Simulation summary

compound & space group & method & minimum optical phonon frequency ω_min at the Γ point (imaginary modes negative) [cm-1] & lattice thermal conductivity (κ_xx + κ_yy + κ_zz)/3 at room temperature [W m-1 K-1] & in-plane (⊥ c) lattice thermal conductivity at room temperature [W m-1 K-1] & c-axis lattice thermal conductivity at room temperature [W m-1 K-1] & orientation-averaged phonon thermal conductivity at room temperature for isotopically pure material [W m-1 K-1] \\
\hline
ordered Mg0.5Zn0.5O & R-3m & PBEsol & 164.4 & 10.83 & 11.60 & 9.276 & 11.11 \\